First-principles data

## BaAg₅Se₄ (Immm)
r2SCAN+rVV10 results
reflectance at 450 nm: 25 %
reflectance at 550 nm: 23 %
reflectance at 633 nm: 19 %
reflectance at 650 nm: 19 %

## C₁₀H₆N₂S₃ (P2₁)
r2SCAN+rVV10 results
average C Bader charge: 0.12 e
average H Bader charge: 0.10 e
average N Bader charge: -1.33 e
average S Bader charge: 0.28 e

## Nb₂MoB₂ (P4/mbm)
r²SCAN results
enthalpy of formation: -0.72 eV per atom

## HfMn3Pt12 (P4/mmm)
r²SCAN results
remark: metallic, and in good metals electrons carry most of the heat
bulk-to-shear modulus ratio: 2.46
longitudinal speed of sound: 4.42 km/s
transverse elastic wave velocity vt: 2.27 km/s
mean sound speed: 2.54 km/s
Debye temperature (ΘD): 305 K
minimal lattice thermal conductivity (k_min): 0.81 W/mK

## CsRb(NO3)2 (C2/c)
r²SCAN results
nearest-neighbour bond length d(N–O): 1.25 Å
nearest-neighbour bond length d(Rb–O): 2.88 Å
nearest-neighbour bond length d(Cs–O): 3.15 Å

## Pd₃InSb₂ (Cmcm)
r²SCAN results
total DOS at the Fermi energy calculated with SOC: 0.39 per eV per atom

## ScTiCu₄GaAl (P4/mmm)
r²SCAN results
DOS(EF): 0.25 per eV per atom

## KSb(SO₄)₂ (P2₁/c)
r²SCAN results
nearest-neighbour bond length d(S–O): 1.44 Å
nearest-neighbour bond length d(Sb–O): 2.03 Å
nearest-neighbour bond length d(K–O): 2.75 Å

## Ba₄MgGa₃ (Pmm2)
r²SCAN results
mean Bader atomic volume of barium: 35.7 Å³
mean Bader atomic volume of magnesium: 26.4 Å³
mean Bader atomic volume of gallium: 42.7 Å³

## CoMn₅S₈ (F-43m)
r²SCAN results
reflectance at 450 nm: 29 %
reflectance at 550 nm: 33 %
reflectance at 633 nm: 33 %
reflectance at 650 nm: 32 %

## TiMnCo2Ir2Ga2 (P-4m2)
r²SCAN results
volume magnetization μ0M: 0.57 T
spin polarization at EF: 46 %

## MnRh₃Pt (P2₁/m)
r²SCAN results
principal component of the electric field gradient at the manganese site: -1.06 ×10²¹ V/m²
EFG asymmetry (Mn): 0.77
magnitude of CQ(Mn): 8.43 MHz
highest NQR transition frequency for Mn: 2.31 MHz

## Y₂MgRh₄P₃ (P-4m2)
r²SCAN results
Y 4d PDOS per atom integrated over occupied states: 2.1
mean energy of the filled yttrium 4d states measured from the Fermi level: -3.01 eV
Rh 4d PDOS per atom integrated over occupied states: 8.3
mean energy of the filled rhodium 4d states measured from the Fermi level: -3.15 eV
P 3p PDOS per atom integrated over occupied states: 3.7
mean energy of the filled phosphorus 3p states measured from the Fermi level: -4.70 eV

## Tl2SrCaBr6 (R3)
r2SCAN+rVV10 results
Tl 6s PDOS per atom integrated over occupied states: 2.0
occupied Tl 6s band center relative to the valence band maximum: -3.12 eV
Tl 6p PDOS per atom integrated over occupied states: 0.8
Br 4p PDOS per atom integrated over occupied states: 5.6
occupied Br 4p band center relative to the valence band maximum: -1.31 eV

## C₁₆H₃₀Cl₄N₄O₂U (P-1)
r2SCAN+rVV10 shifted to the HSE06 gap results
long-wavelength limit of the optical refractive index n∞: 1.66
high-frequency dielectric constant: 2.75
refractive index at 589 nm: 1.68
static electronic birefringence: 0.108
birefringence Δn at 589 nm: 0.115
Abbe value: 37

## Mg₃Ga₁₂Sn (P4/mmm)
r²SCAN results
Ga 4s PDOS per atom integrated over occupied states: 1.3
mean energy of the filled gallium 4s states measured from the Fermi level: -5.53 eV
Ga 4p PDOS per atom integrated over occupied states: 2.1
mean energy of the filled gallium 4p states measured from the Fermi level: -3.97 eV
Sn 5s PDOS per atom integrated over occupied states: 1.5
mean energy of the filled tin 5s states measured from the Fermi level: -6.49 eV